{"formula": "gadolinium-doped tetragonal HfO2 (space group P42/nmc) with Gd on 6.25% of its cation sites and compensating vacancies on 1.56% of its O sites", "case": "epitaxially strained to the (001) plane of the polar phase at -3% biaxial strain, in its own lowest-energy orientation, single Hf30Gd2O63 SQS", "xc": "PBEsol", "remark": "not checked against measurements; 4f levels left out", "theoretical band gap (counting any defect levels) [eV]": 4.12}